Task: estimate the HISS result for the orthorhombic BeHgS$_{2}$(010) surface (Pmn2$_{1}$) (film 7.6 angstroms in thickness).
Answer: electron affinity 3.5 eV

Q: What does r2SCAN give for triclinic Hf$_{5}$Ta$_{2}$C$_{7}$ (P$\bar{1}$)?
A: The unit cell dimension a is 3.236 angstrom, the unit-cell parameter b is 5.618 angstrom and the cell length c is 9.726 angstrom.

Task: estimate the MACE-MPA-0 (machine-learned potential) result for tetragonal Cu$_{4}$In$_{5}$Sn$_{3}$ (I$\bar{4}$2m).
Answer: modulus of rigidity (Hill average) 17.60 GPa, Young's modulus E in the Hill approximation 47.85 GPa, elastic constant C$_{11}$ 85.36 GPa, elastic constant C$_{12}$ 42.01 GPa, elastic constant C$_{13}$ 42.20 GPa and elastic constant C$_{33}$ 85.04 GPa

Q: What does LDA give for a neutral Cl-on-Cu antisite (4-fold site) in RbCuCl3 (I4/mmm) (30-atom cell)?
A: The total spin moment per cell is 0.000 μB and the maximum site-projected spin moment is 0.000 μB.

Task: estimate the HSE06 result for a cadmium substitutional on scandium (CdSc) (14-fold site) in tetragonal Mg$_{4}$Sc$_{3}$Ag (P4/mmm) (1-in-12 replacement).
Answer: ΔE$_{sub}$ -0.1 eV

Q: What does r2SCAN give for the tetragonal Ta$_{4}$CoSi(100) surface (I422) (film 12.2 angstroms in thickness)?
A: The E$_{surf}$ is 3.3 J m⁻².

Task: estimate the PBEsol result for a neutral carbon-on-silicon antisite defect (CSi) (site 5 of 5) in trigonal Si$_{5}$C$_{3}$ (P3m1) (calculated in a cell of 32 atoms).
Answer: average DOS within approximately ±0.4 eV of the Fermi level 0.155 states/eV per atom

Q: What does r2SCAN give for the cubic Cs$_{2}$NaTiF$_{6}$(110) surface (Fm$\bar{3}$m) (film 6.2 angstroms in thickness)?
A: The ⟨d$_{NN}$⟩ is 2.183 angstrom, the separation of the film's two opposite outermost atomic planes is 5.576 angstrom and the minimum atomic pair distance r$_{min}$ is 1.905 angstrom.

Q: What does HSE12 give for hexagonal Ti$_{10}$Ga$_{3}$As$_{3}$ (P$\bar{6}$2m)?
A: The average DOS within approximately ±0.4 eV of the Fermi level is 0.372 states/eV per atom.

Task: estimate the r2SCAN result for a neutral germanium vacancy (VGe) (11-fold site) in rhombohedral Mn$_{12}$Ge$_{5}$ (R32) (calculated in a cell of 34 atoms).
Answer: average DOS within approximately ±0.4 eV of the Fermi level 0.652 states/eV per atom, DOS spin polarization near E$_{F}$ -46.85 %, total spin moment per cell 85.56 μB and maximum site-projected spin moment 3.908 μB

Task: estimate the r2SCAN result for a (10$\bar{1}$0) surface slab of CaAg$_{2}$In (about 8 Å thick, orientation given in the ordered crystal's axes, with zinc in place of the outermost silver) (remark: doubtful).
Answer: average DOS within approximately ±0.2 eV of the Fermi level 0.398 states/eV per atom

Q: What does HSE06 give for Sb substituting for Sn in SnO (Pca21) (1 in 16)?
A: The calculated widest band gap in the vicinity of the Fermi level is 2.038 eV and the calculated E$_{LUMO}$ − E$_{HOMO}$ is 0.000 eV.
Experiment gives undoped SnO (P4/nmm) a band gap of 0.7 eV (indirect, approximate).

Task: estimate the SCAN result for the monoclinic Sn$_{2}$Te$_{5}$(100) surface (C2/m) (film 17.5 angstroms in thickness) (remark: doubtful: it includes the strain energy of another functional's geometry).
Answer: E$_{surf}$ 0.1 J m⁻²

Q: What does r2SCAN give for the hexagonal Ca$_{3}$Au$_{2}$AgIn$_{3}$(10$\bar{1}$0) surface (P$\bar{6}$2m) (film 6.8 angstroms in thickness)?
A: The E$_{surf}$ is 0.9 J m⁻².

Q: What does r2SCAN give for the (10-10) surface of Nb3V3Pt2 (R32) (8.1 Å film)?
A: The E$_{surf}$ is 2.7 J m⁻².

Task: estimate the LDA result for a germanium substitutional on aluminum (GeAl) in hexagonal Mg$_{6}$ZnAl (P$\bar{6}$m2) (1-in-6 replacement) (remark: doubtful: it includes the strain energy of another functional's geometry).
Answer: ΔE$_{sub}$ -0.4 eV